- Ti6Ir7Al16 (space group #225), Vac_Ir^{×} defect (site 1 of 2), 29-atom supercell: r2SCAN mean outward NN displacement Δr around the defect -0.015 Å, maximum atomic displacement in the host lattice 0.032 Å
- InGe (space group #123): r²SCAN-L V/N 23 Å³/atom
- TaNb3C2 (space group #31), (1 0 0) facet, 6.1 Å thick layer: PET-MAD-S 1.6 (machine-learned potential) surface energy 3.4 J/m^2
- RhNiCu2 (space group #119), (1 0 0) facet, 7.3 Å thick layer: PBEsol DOS near EF (about ±0.2 eV) 1.223 states/eV per atom, spin polarization ratio near the Fermi energy -38.14 %, largest atomic spin magnetic moment 0.579 μB
- Rb2NiS2, (010) thin film, approximately 11 Å thick, indexed in the ordered unit cell, with Te on the outermost S sites: PBEsol mean nearest-neighbor separation 2.655 Å, separation of the outermost nuclei along the surface normal 10.57 Å, distance from a substituted site to the nearest host atom in the film 2.481 Å
- FeAlSi (space group #107): PBEsol DOS near EF (about ±0.4 eV) 0.400 states/eV per atom, spin polarization ratio near the Fermi energy -14.17 %, largest atomic spin magnetic moment 1.003 μB
- Sr2TaNbO6 (space group #225): r2SCAN theoretical band gap 0.0 eV
- Sc2InS (space group #166), (11-20) facet, 7.1 Å thick layer: HSE06 theoretical band gap 0.0 eV
- TiRh3 (space group #221), (1 1 1) facet, 8.8 Å thick layer: PBEsol DOS near EF (about ±0.2 eV) 1.007 states/eV per atom
- BaSe2S (space group #113), (1 0 0) facet, 10.6 Å thick layer: HSE03 theoretical band gap 1.8 eV
- MgHfBi (space group #139): v2-sregTM DOS near EF (about ±0.4 eV) 0.456 states/eV per atom
- NiAgCu6 (space group #6), Vac_Ag^{×} defect, 32-atom supercell: r2SCAN DOS near EF (about ±0.4 eV) 0.446 states/eV per atom
- CsRbTe3 (space group #36), (1 1 0) facet, 13.7 Å thick layer: HSE12 theoretical minimum vertical band gap 1.825 eV
- Pd13B2 (space group #2), Ga_B defect, site fraction 1/4: OFR2 (remark: doubtful: it includes the strain energy of another functional's geometry) substitution energy E_sub 1.1 eV
- TiTaO4 (space group #13): optB88-vdW net magnetization 0.2 μ_B/atom
- RhPdAgIn (space group #216), Li_Pd defect, site fraction 1/8: PBEsol DOS near EF (about ±0.4 eV) 0.339 states/eV per atom